Calculated properties

Crystal  Space group  Method  Result
monoclinic lanthanum selenide (La₅Se₇)  No. 12  r2SCAN, for the best-conducting or the mean polarisation  interband onset energy (interband ε₂ = 1, best-conducting or average polarisation) 1.87 eV; energy of the first plasmon for the polarisation of highest conductivity or averaged over polarisations 0.95 eV
MnPt  P4/mmm  r2SCAN, for the best-conducting or the mean polarisation  interband onset energy (interband ε₂ = 1, best-conducting or average polarisation) 0.43 eV